DFT results

At the DFT-LDA level, cubic VCo (space group Pm3̄m) (+1.5% [111] uniaxial strain) shows a density of electronic states g(E) within roughly 0.2 eV on either side of the Fermi level of 1.471 states/eV per atom, an average electron speed at the Fermi level of 2.423 10⁵ m/s, a spin polarization ratio near the Fermi energy of 29.94 %, a largest single-site spin moment (m_max) of 1.063 μ_B, a magnetocrystalline anisotropy energy (MAE, easy axis positive) of -0.001 meV per atom and a magnetocrystalline anisotropy energy per unit volume (positive values favor an easy axis) of -0.013 MJ/m³.